| Crystal | Space group | Method | Remark | Result |
|---|---|---|---|---|
| pyrophanite (manganese(II) titanate) | R3̄ | r²SCAN+U | - | highest phonon frequency 735 cm-1; highest longitudinal phonon frequency at gamma 729 cm-1; mean phonon frequency 359 cm-1; Debye temperature of the mean phonon frequency 688 K; widest phonon gap 0 cm-1; zero point energy 66.7 meV/atom |
| ZnC₆H₂O₄N₂·2H₂O | P1̄ | r²SCAN+rVV10 | - | highest phonon frequency 3450 cm-1; highest longitudinal phonon frequency at gamma 3450 cm-1; mean phonon frequency 956 cm-1; Debye temperature of the mean phonon frequency 1835 K; widest phonon gap 1470 cm-1; zero point energy 177.9 meV/atom |
| stannite Cu₂CdGeTe₄ | - | r²SCAN+rVV10 | may be too low, without LO-TO splitting | highest phonon frequency 232 cm-1 |
| BaTa2O6 | Pbam | r2SCAN meta-GGA | - | highest phonon frequency 913 cm-1; highest longitudinal phonon frequency at gamma 851 cm-1; mean phonon frequency 343 cm-1; Debye temperature of the mean phonon frequency 658 K; widest phonon gap 9 cm-1; zero point energy 63.8 meV/atom |
| BaTiOF₄ | Pbcm | r2SCAN meta-GGA | - | highest phonon frequency 860 cm-1; highest longitudinal phonon frequency at gamma 860 cm-1; mean phonon frequency 285 cm-1; Debye temperature of the mean phonon frequency 546 K; widest phonon gap 0 cm-1; zero point energy 52.9 meV/atom |
| SrCa(O₂)₂ | C2 | r2SCAN meta-GGA | - | highest phonon frequency 886 cm-1; highest longitudinal phonon frequency at gamma 886 cm-1; mean phonon frequency 310 cm-1; Debye temperature of the mean phonon frequency 595 K; widest phonon gap 399 cm-1; zero point energy 57.7 meV/atom |
| magnesium aluminum titanium sulfide (Mg₂Al₃TiS₈) | R3̄m | r2SCAN meta-GGA | - | highest phonon frequency 455 cm-1; highest longitudinal phonon frequency at gamma 455 cm-1; mean phonon frequency 257 cm-1; Debye temperature of the mean phonon frequency 494 K; widest phonon gap 0 cm-1; zero point energy 47.9 meV/atom |
| TmBi | Fm-3m | r²SCAN+rVV10 | - | highest phonon frequency 137 cm-1; mean phonon frequency 91 cm-1; Debye temperature of the mean phonon frequency 175 K; widest phonon gap 0 cm-1; zero point energy 16.9 meV/atom; isochoric specific heat at 298 K 0.130 J/(g K) |
| Na₂HfCl₆ (sodium hexachlorohafnate) | R3̄ | r²SCAN+rVV10 | - | highest phonon frequency 325 cm-1; mean phonon frequency 164 cm-1; Debye temperature of the mean phonon frequency 315 K; widest phonon gap 39 cm-1; zero point energy 30.6 meV/atom; isochoric specific heat at 298 K 0.482 J/(g K) |
| sulvanite-type copper vanadium selenide | - | r2SCAN meta-GGA | - | highest phonon frequency 359 cm-1; highest longitudinal phonon frequency at gamma 353 cm-1; mean phonon frequency 175 cm-1; Debye temperature of the mean phonon frequency 335 K; widest phonon gap 108 cm-1; zero point energy 32.5 meV/atom |
| orthorhombic Dy₂TiO₅ | - | r2SCAN meta-GGA | - | highest phonon frequency 885 cm-1; highest longitudinal phonon frequency at gamma 885 cm-1; mean phonon frequency 351 cm-1; Debye temperature of the mean phonon frequency 674 K; widest phonon gap 54 cm-1; zero point energy 65.3 meV/atom |
| rubidium gold iodide (RbAuI₃) | C2/m | r²SCAN+rVV10 | - | highest phonon frequency 195 cm-1; highest longitudinal phonon frequency at gamma 195 cm-1; mean phonon frequency 71 cm-1; Debye temperature of the mean phonon frequency 137 K; widest phonon gap 22 cm-1; zero point energy 13.2 meV/atom |
| NdOF | Pnma | r2SCAN meta-GGA | - | highest phonon frequency 588 cm-1; highest longitudinal phonon frequency at gamma 588 cm-1; mean phonon frequency 266 cm-1; Debye temperature of the mean phonon frequency 511 K; widest phonon gap 45 cm-1; zero point energy 49.5 meV/atom |
| Cd₅Se₄S | P3m1 | r²SCAN+rVV10 | - | highest phonon frequency 290 cm-1; mean phonon frequency 133 cm-1; Debye temperature of the mean phonon frequency 255 K; widest phonon gap 33 cm-1; zero point energy 24.7 meV/atom; isochoric specific heat at 298 K 0.262 J/(g K) |
| sodium dysprosium selenide (NaDySe₂) | R3̄m | r²SCAN+rVV10 | - | highest phonon frequency 225 cm-1; highest longitudinal phonon frequency at gamma 225 cm-1; mean phonon frequency 132 cm-1; Debye temperature of the mean phonon frequency 254 K; widest phonon gap 0 cm-1; zero point energy 24.6 meV/atom |
| Rb2MnO4 | Pnma | r²SCAN+U | may be too low, without LO-TO splitting | highest phonon frequency 948 cm-1 |